First-principles data

Formula	Symmetry	System	Theory	Remark	Result
Ta4Cl16F4(s)	-	I-4 molecular crystal with 1 formula unit in the primitive unit cell	r2SCAN+rVV10//rev-vdW-DF2	the same calculation in rev-vdW-DF2 missed its lab check on differences between like compounds; melting and decomposition are ignored	decadic logarithm of the saturation pressure p_sat in Pa at 25 °C -2.3; decadic logarithm of the saturation pressure p_sat in Pa at 50 °C -1.0; decadic logarithm of the saturation pressure p_sat in Pa at 100 °C 1.1; decadic logarithm of the saturation pressure p_sat in Pa at 150 °C 2.7; temperature for a sublimation pressure of 1 Torr 402 K
amorphous 1:1:2 indium-gallium-zinc oxide	-	Zn atom (neighbours O at 2.04, 2.09, 2.11, 2.12 and 2.17 Å; H at 1.75 Å; nearest metal In at 3.00 Å; 1.75 Å from the defect) at interstitial H (charge 0; as H on metal; nearest metals Zn at 1.7 Å, Zn at 2.3 Å, In at 2.7 Å, Ga at 2.7 Å and Zn at 3.0 Å)	LAK on r2SCAN geometries	a learned potential made the glass; this form is never the stable one in HSE06	s-orbital spin population in the atom's PAW sphere -0.008 electrons; p-electron spin moment of the atom within its PAW sphere 0.007 electrons; local d spin magnetization in the PAW sphere 0.066 electrons
pentatitanium trisilicide (Ti5Si3)	P6_3/mcm	Mo replacing Si (MoSi)	r2SCAN	-	Mo site moment, m(Mo) 0.0 μ_B; trace of the relaxation volume tensor 4.8 Å^3; nearest Mo–Ti separation 2.57 Å; nearest Mo–Si separation 2.78 Å
AlMe3 adsorbed on 4H-SiC(0001), with one H on each top Si atom	-	intact molecule, surface coverage 1.02 nm^-2	rev-vdW-DF2//r2SCAN+rVV10	not checked against measurements	adsorption energy with respect to half a free trimethylaluminium dimer 0.08 eV